{"formula": "Li₆NbAsO₈", "sg": "P2", "xc": "RPBE", "electron effective mass [m_e]": 1.50}
{"formula": "pyrochlore Pb2Ta2O7", "sg": "Fd-3m", "case": "at 12 GPa", "xc": "PBE", "electron effective mass [m_e]": 0.96}
{"formula": "chalcopyrite cadmium silicon diarsenide", "xc": "GLLB-SC", "electron effective mass [m_e]": 0.07}
{"formula": "ordered Mg₀.₇₅Zn₀.₂₅Se", "sg": "P3m1", "xc": "WC", "electron effective mass [m_e]": 0.16}
{"formula": "GeSi₆C₇", "sg": "R3m", "xc": "GFN1-xTB (tight binding)", "electron effective mass [m_e]": 0.52}
{"formula": "lanthanum scandium oxide", "sg": "P3m1", "case": "under 1.5 GPa", "xc": "PBEsol", "electron effective mass [m_e]": 1.02}
{"formula": "clinoenstatite-type magnesium metagermanate", "xc": "rev-vdW-DF2", "electron effective mass [m_e]": 0.35}
{"formula": "LaLuY₂O₆", "sg": "Pm", "xc": "LDA", "electron effective mass [m_e]": 1.14}